Simulation summary

Task: estimate the transition-state theory on optB88-vdW//r2SCAN+rVV10 (no better than guessing on published processes) result for the initial uptake of tetrakis(dimethylamido)hafnium with no inhibitor on clean tungsten (110) versus OH-terminated amorphous InGaZnO4 (6.9 OH/nm²) (under 10 Pa of precursor) (remark: r2SCAN+rVV10 missed its lab check on sticking probabilities; first steps on ideal surfaces, not a film's selectivity; one patch of a glass that a learned potential made; the slab has a lower form; this approach missed its lab check on selectivity; uptake on InGaZnO4 may be too high; uptake on W(110) may be too high).
Answer: log10 of the uptake rate ratio of W(110) to InGaZnO4 at 150 °C 0.0, log10 of the uptake rate ratio of W(110) to InGaZnO4 at 250 °C 0.0 and log10 of the uptake rate ratio of W(110) to InGaZnO4 at 350 °C 0.0